Computed values

We ran r2SCAN+rVV10 on a TlNO2(10-10) slab [No. 152] (11.1 Å film) and found that its E_vac − E_VBM is 5.46 eV.

We ran MACE-MPA-0 (machine-learned potential) on CoPdNi [No. 156] and found that its formation enthalpy is 0.07 eV atom⁻¹.

We ran LDA on a Sc2PBi(11-20) slab [No. 160] (5.6 Å film) (remark: doubtful: it includes the strain energy of another functional's geometry) and found that its surface energy γ is 1.34 J m⁻².

We ran LAK on RuIr [No. 141] and found that its DOS near EF (about ±0.4 eV) is 0.923 states/eV per atom.

When a S dopant on an O site (next to 3 Ni) in Ni3ZnO7 [No. 148] (1 in 28) is calculated with RS-DDH, the computed width of the largest electronic gap close to EF is 2.061 eV and the computed ε(lowest unoccupied) − ε(highest occupied) is 2.061 eV.

When a Bi dopant on a Si site (site 2 of 2) in CaSi3 [No. 139] (1 in 48) is calculated with PBEsol, the substitution energy E_sub is 0.95 eV.

We ran PBEsol on a Ga dopant on a Ge site (5-fold site) in Ca2Zn4AlGe3 [No. 115] (1 in 12) and found that its DOS near EF (about ±0.4 eV) is 0.207 states/eV per atom.

We ran HSE06 on a slab cut parallel to the (100) plane of PtPdZn4 (about 8 Å thick (on the ordered crystal's own axes)) and found that its workfunction is 3.75 eV.

When a neutral Te vacancy (site 1 of 4) in a sheet of ReTe2 (36-atom cell) is calculated with r2SCAN (remark: doubtful), the electron affinity (EA) is 4.01 eV.

We ran HISS+SOC on a W2Ga2Al7(010) slab [No. 12] (12.2 Å film) and found that its computed band gap Eg is 0.00 eV.

When a NaFeF3(100) slab [No. 62] (11.3 Å film) is calculated with MACE-MPA-0 (machine-learned potential), the surface energy γ is 0.54 J m⁻².

We ran rVV10 on an ultrathin sheet of AuHS [No. 39] (1 layer) and found that its cleavage energy Ecl is 0.43 J m⁻².

We ran PBEsol on a neutral O interstitial defect in CdZn5SeTe5 [No. 156] (48-atom cell, from the pure elements) and found that its formation energy E_f is -0.42 eV.

We ran rMS-RPBEl on a Mo dopant on a Nb site in NbVO5 [No. 31] (12.5% Mo) and found that its net spin magnetic moment per cell is 1.001 μ_B and its maximum atom-resolved spin moment is 0.923 μ_B.

We ran HSE06 on an Y5CuIn4(110) slab [No. 123] (7.4 Å film) and found that its computed band gap Eg is 0.00 eV.

We ran PBEsol on an In3SbTe2(10-10) slab [No. 164] (7.5 Å film) and found that its computed band gap Eg is 0.26 eV.